Compound & System & Theory & Remark & Result \\
\hline
splitting of adsorbed H$_2$ into 2 adsorbed hydrogen atoms on the rhodium (111) surface carrying 9.9 CO species per square nanometer & 1.01 nm² cell & optB88-vdW//rev-vdW-DF2 & the same calculation in rev-vdW-DF2 missed its lab check on clean surfaces' barriers & barrier height from the adsorbed reactant to the transition state 0.11 eV; reverse reaction barrier with respect to separately adsorbed products 0.60 eV; transition-state level on the energy profile, with the gas-phase reactant as zero 0.03 eV; change in transition-state energy from the clean surface, with both energies relative to the gas 0.38 eV \\
formation of surface-bound Al(CH$_3$) and acac fragments from Al(acac)(CH$_3$) adsorbed on the Al/Rh-terminated (110) facet of RhAl & acac: acetylacetonate & rev-vdW-DF2 & this method missed its lab check & barrier height from the adsorbed reactant to the transition state 1.50 eV \\